Crystal & System & Functional & Remark & Result \\
\hline
bare W(110) & reaction HfCp(OMe)3 → C8H13HfO3* + H* (by C-H scission; HfCp(OMe)3 = (cyclopentadienyl)trimethoxohafnium) at a full inhibitor layer of aniline (bound by aniline → C6H6N* + ½ H2; 2.7 per nm²), 1.48 nm² cell & r2SCAN+rVV10 & - & Bader charge of the reacting C atom at the transition state 0.39 e; Bader charge of the reacting H atom at the transition state -0.18 e \\
amorphous HfO$_{2}$ with 6.7 OH per 100 Å² of surface & reaction O-[C2H6ClSi]* + Hf(NMe2)4 → O-Hf(NMe2)3* + [C2H6ClSi]NMe2 (Hf(NMe2)4 = tetrakis(dimethylamido)hafnium) at a full inhibitor layer of dichlorodimethylsilane (bound by SiMe2Cl2 + H* → SiC2H6Cl* + HCl; 3.3 per nm²), less one molecule per cell,, 1.19 nm² supercell & HSE06-D3(BJ)//r2SCAN+rVV10 & not checked against measurements; one patch of a glass that a learned potential made & E(adsorbed products) − E(separated reactants) 0.23 eV; net reaction energy with reactants and products at infinite separation -0.64 eV \\